Computed values

cubic niobium carbide (NbC) [Fm-3m], F bound to the C vacancy, F adjacent to 6 Nb and 12 C; r2SCAN; q_Bader(F) -0.91 e; Bader atomic volume of fluorine 10.2 Å³
Nb4N3 [I4/mmm], F migration by the interstitial mechanism, at rest F takes a site of N and pushes that atom out, at the highest saddle for diffusion in three dimensions, F next to 4 Nb and 3 N, host N displaced off the lattice sites; r2SCAN; q_Bader(F) -0.82 e; Bader atomic volume of fluorine 8.0 Å³
clean monoclinic HfO2(001) slab, F atom (bonded to 2 Hf of the surface) of reacted F2 (split into 2 × F (on Hf)), coverage = 0.95/nm2; r²SCAN on r²SCAN+rVV10 geometries (remark: the surface is metastable, as it has a lower form; other products may be lower); ground-state Bader charge of F -0.74 e; Bader charge of F with the core hole (hole charge included) 0.00 e; gain in QTAIM electron population of the adsorbate due to the core hole (exaggerates the charge transfer) 0.27
clean GaAs(110) slab, F atom (bonded to B; F-B 1.34 Å) of intact adsorbed BF3, coverage = 0.74/nm2; r²SCAN on r²SCAN+rVV10 geometries; ground-state Bader charge of F -0.84 e; Bader charge of F with the core hole (hole charge included) -0.01 e; gain in QTAIM electron population of the adsorbate due to the core hole (exaggerates the charge transfer) 0.37
hexagonal molybdenum phosphide (MoP) [P-6m2], F bound to the P vacancy, F adjacent to 6 Mo and 1 P; r2SCAN; q_Bader(F) -0.78 e; Bader atomic volume of fluorine 9.7 Å³
cubic cobalt disilicide (CoSi2) [Fm-3m], F interstitial defect (F_i), another low-energy site, F next to 2 Si, host Co displaced off lattice sites, 1.07 Å from the nearest ideal Co site; r2SCAN; q_Bader(F) -0.98 e; Bader atomic volume of fluorine 10.3 Å³
hexagonal cobalt (Co) [P63/mmc], interstitial F diffusion, FM order, highest TS for 3D diffusion, CN(F–Co) = 7; RPBE; q_Bader(F) -0.74 e; Bader atomic volume of fluorine 7.8 Å³; local magnetic moment on F 0.12 μB; total magnetic moment difference M_defect − M_perfect 0.6 μB
IrSi [Pnma], F migration by the interstitial mechanism, at rest F takes a site of Si and pushes that atom out, at the highest saddle for diffusion in three dimensions, F next to 2 Si and 3 Ir; r2SCAN; q_Bader(F) -0.84 e; Bader atomic volume of fluorine 8.6 Å³